First-principles data

| crystal | symmetry | method | remark | net moment [μB per atom] |
|---|---|---|---|---|
| intermetallic TiNb2Mo | Immm | DFT-r2SCAN | - | 0.00 |
| chalcopyrite BeSnAs2 | - | r²SCAN+rVV10 | - | 0.00 |
| CrZr7(P2O7)8 | P-1 | PBE0 | the magnetic order is undecided | 0.03 |
| barium cadmium oxide (BaCd2O3) | Pmmn | DFT-HSE06 | - | 0.00 |
| Dy4GeTe3 | Cmmm | r²SCAN+rVV10 | 4f moments left out | 0.00 |
| Ba7La16Cu4Pt4VO40 | P1 | DFT-HSE06 | the magnetic order is undecided | 0.01 |
| intermetallic La4Ni3Ir | Pmm2 | DFT (LDA) | - | 0.00 |
| H-phase Ti2AlN | - | r²SCAN+rVV10 | - | 0.00 |
| lithium tin chloride (LiSnCl3) | R-3 | r²SCAN+rVV10 | - | 0.00 |
| Ge5SeS4 | C2/m | r²SCAN+rVV10 | - | 0.00 |
| intermetallic Mn4FeGa | Cmmm | DFT-r2SCAN | - | 0.00 |
| dysprosium scandium selenide (Dy3Sc2Se7) | C2/m | DFT-r2SCAN | 4f moments left out | 0.00 |
| intermetallic Rh4Al13 | C2/m | DFT-r2SCAN | - | 0.00 |
| TaSbO4 | P-1 | DFT-r2SCAN | - | 0.00 |
| hafnium zirconium niobium nitride (Hf27Zr26NbN54) | P-1 | DFT-r2SCAN | - | 0.00 |
| Ca8Pt7GeF48 | R-3 | r²SCAN0 | - | 0.00 |
| Mg28CdZn2SnO32 | I4/mmm | r²SCANh | - | 0.00 |
| palladium indium tin selenide (Pd3InSnSe2) | R-3m | r²SCAN+rVV10 | - | 0.00 |
| scandium gallium nitride (Sc3GaN) | Pm-3m | r²SCAN+rVV10 | - | 0.00 |
| magnesium iridium silicide (MgIr2Si) | P4/mmm | DFT-r2SCAN | - | 0.00 |
| CdAl4As4S | R3m | r²SCAN+rVV10 | - | 0.00 |
| Ag16Zn8FeSn7Te8S24 | Cm | r²SCAN+rVV10 | the magnetic order is undecided | 0.07 |
| cadmium beryllium selenide (CdBe2Se3) | Fdd2 | DFT-HSE06 | - | 0.00 |
| KGe3As3 | Pnma | HSEsol | - | 0.00 |
| lead titanium oxide (Pb4TiO6) | Cc | DFT-r2SCAN | - | 0.00 |
| Ni2ScSbO6 | R3 | r²SCAN+U+rVV10 | - | 0.00 |
| magnesium mercury selenide (Mg3Hg2Se5) | Imm2 | r²SCAN+rVV10 | - | 0.00 |
| LaCuOSe | P4/nmm | DFT-r2SCAN | - | 0.00 |
| intermetallic FeCoSn2 | P2/m | DFT-r2SCAN | - | 0.00 |
| intermetallic Mn3Pd5Sn2 | R-3m | DFT-r2SCAN | - | 0.00 |
| intermetallic TiAl | R-3m | DFT-r2SCAN | the magnetic order is undecided | 0.41 |
| τ-Hf2Co21B6 | - | DFT-r2SCAN | - | 0.95 |